Simulation summary

Q: What does HSE06 give for Rb2NaRuBr6 (C2/m, no. 12)?
A: The calculated minimum direct band gap is 2.10 eV.

Q: What does HSE06 give for LaLuS3 (Pnma, no. 62)?
A: The calculated VBM–CBM gap is 3.34 eV.